Simulation summary

Task: estimate the TASK on r²SCAN geometries result for antimony-doped Si3Ge (P-4m2) containing 1.9×10²⁰ cm⁻³ of substitutional Sb_Ge (1.56% of that sublattice) (ordered alloy, neutral dopants in a periodic supercell, undoped r2SCAN lattice parameters, without SOC) (remark: not checked against measurements; the sampled k-points may miss some valleys).
Answer: height of the Fermi level above the conduction band bottom 0.277 eV

Task: estimate the r²SCAN result for B-substituted ZnO (P63mc, Zn-site dopant fraction 1.39%, dopant density 5.9×10²⁰ cm⁻³) (neutral dopants arranged periodically, fixed undoped r2SCAN cell, without spin-orbit interaction) (remark: not checked against measurements).
Answer: Fermi energy above the conduction band edge for jellium doping of the pure host to the same electron density 0.872 eV

Task: estimate the HSE06 on r²SCAN geometries result for hydrogen-doped rutile GeO2 (P42/mnm), 2.08% O-site substitution, 1.5×10²¹ cm⁻³ (neutral dopants arranged periodically, fixed undoped r2SCAN cell, without spin-orbit interaction) (remark: not checked against measurements).
Answer: Fermi energy above the conduction band edge for jellium doping of the pure host to the same electron density 1.353 eV

Task: estimate the LAK on r²SCAN geometries result for SrTiO3 in the cubic Pm-3m structure with 3.7% of the Ti atoms replaced by Sb (6.2×10²⁰ cm⁻³) (neutral dopants arranged periodically, fixed undoped r2SCAN cell, without spin-orbit interaction) (remark: not checked against measurements; forms that distort the whole host were lower).
Answer: height of the Fermi level above the conduction band bottom 0.105 eV

Q: What does LAK on r²SCAN geometries give for silicon-doped InAlP2 (P-4m2) containing 3.4×10²⁰ cm⁻³ of substitutional Si_In (3.12% of that sublattice) (ordered alloy, neutral dopants in a periodic supercell, undoped r2SCAN lattice parameters, without SOC) (remark: not checked against measurements)?
A: The E_F relative to the CB edge (undoped host, rigid bands, equal number of added electrons) is 0.172 eV and the density of states at E_F with the host bands unperturbed and E_F shifted to give the same electron concentration is 3.7e+21 per eV per cm³.

Q: What does TASK on r²SCAN geometries give for cubic BN (F-43m) with S on 1.56% of the N sites (1.3×10²¹ cm⁻³) (periodic array of neutral dopants, at the undoped r2SCAN lattice, no spin-orbit coupling) (remark: not checked against measurements)?
A: The height of the Fermi level above the conduction band bottom is 0.488 eV.

Task: estimate the HSE06 on r²SCAN geometries result for Zn2SnO4 (P4122) with 6.25% of the Zn sites occupied by W (1.5×10²¹ cm⁻³) (ordered array of neutral impurities, 6 nearest-neighbor O, pure host's r2SCAN lattice, local symmetry 2, spin-orbit coupling neglected) (remark: not checked against measurements).
Answer: height of the Fermi level above the conduction band bottom 1.380 eV